Crystal	Space group	Functional	Result
CrVO4-type indium(III) phosphate	-	DFT (r2SCAN)	square root of the per-axis mean-square displacement (MSD) of In at 298 K 0.074 angstrom; square root of the per-axis mean-square displacement (MSD) of P at 298 K 0.066 angstrom; square root of the per-axis mean-square displacement (MSD) of O at 298 K 0.086 angstrom
BaZnTe2O7	#40	DFT (r2SCAN)	square root of the per-axis mean-square displacement (MSD) of Ba at 298 K 0.090 angstrom; square root of the per-axis mean-square displacement (MSD) of Zn at 298 K 0.080 angstrom; square root of the per-axis mean-square displacement (MSD) of Te at 298 K 0.070 angstrom; square root of the per-axis mean-square displacement (MSD) of O at 298 K 0.093 angstrom
columbite-type nickel(II) metavanadate	#60	r²SCAN+U	square root of the per-axis mean-square displacement (MSD) of Ni at 298 K 0.068 angstrom; square root of the per-axis mean-square displacement (MSD) of V at 298 K 0.062 angstrom; square root of the per-axis mean-square displacement (MSD) of O at 298 K 0.074 angstrom
olivine-type CaMnGeO4	-	r²SCAN+U	square root of the per-axis mean-square displacement (MSD) of Ca at 298 K 0.080 angstrom; square root of the per-axis mean-square displacement (MSD) of Mn at 298 K 0.088 angstrom; square root of the per-axis mean-square displacement (MSD) of Ge at 298 K 0.071 angstrom; square root of the per-axis mean-square displacement (MSD) of O at 298 K 0.087 angstrom
La2ZnPdO6	#14	DFT (r2SCAN)	square root of the per-axis mean-square displacement (MSD) of La at 298 K 0.076 angstrom; square root of the per-axis mean-square displacement (MSD) of Zn at 298 K 0.074 angstrom; square root of the per-axis mean-square displacement (MSD) of Pd at 298 K 0.057 angstrom; square root of the per-axis mean-square displacement (MSD) of O at 298 K 0.088 angstrom
yttrium monoaluminate	#62	DFT (r2SCAN)	square root of the per-axis mean-square displacement (MSD) of Y at 298 K 0.061 angstrom; square root of the per-axis mean-square displacement (MSD) of Al at 298 K 0.056 angstrom; square root of the per-axis mean-square displacement (MSD) of O at 298 K 0.066 angstrom
ZnInPS	#160	DFT (r2SCAN)	square root of the per-axis mean-square displacement (MSD) of Zn at 298 K 0.114 angstrom; square root of the per-axis mean-square displacement (MSD) of In at 298 K 0.101 angstrom; square root of the per-axis mean-square displacement (MSD) of P at 298 K 0.096 angstrom; square root of the per-axis mean-square displacement (MSD) of S at 298 K 0.096 angstrom
dolomite-type MgSn(BO3)2	-	DFT (r2SCAN)	square root of the per-axis mean-square displacement (MSD) of Mg at 298 K 0.071 angstrom; square root of the per-axis mean-square displacement (MSD) of Sn at 298 K 0.055 angstrom; square root of the per-axis mean-square displacement (MSD) of B at 298 K 0.065 angstrom; square root of the per-axis mean-square displacement (MSD) of O at 298 K 0.071 angstrom
TaW7	#229	DFT (r2SCAN)	square root of the per-axis mean-square displacement (MSD) of Ta at 298 K 0.045 angstrom; square root of the per-axis mean-square displacement (MSD) of W at 298 K 0.046 angstrom
copper zinc tin sulfide	#31	DFT (r2SCAN)	square root of the per-axis mean-square displacement (MSD) of Cu at 298 K 0.123 angstrom; square root of the per-axis mean-square displacement (MSD) of Zn at 298 K 0.107 angstrom; square root of the per-axis mean-square displacement (MSD) of Sn at 298 K 0.091 angstrom; square root of the per-axis mean-square displacement (MSD) of S at 298 K 0.095 angstrom
rocksalt calcium sulphide	-	DFT (r2SCAN)	square root of the per-axis mean-square displacement (MSD) of Ca at 298 K 0.089 angstrom; square root of the per-axis mean-square displacement (MSD) of S at 298 K 0.086 angstrom
Al4SiC4	#186	DFT (r2SCAN)	square root of the per-axis mean-square displacement (MSD) of Al at 298 K 0.062 angstrom; square root of the per-axis mean-square displacement (MSD) of Si at 298 K 0.055 angstrom; square root of the per-axis mean-square displacement (MSD) of C at 298 K 0.060 angstrom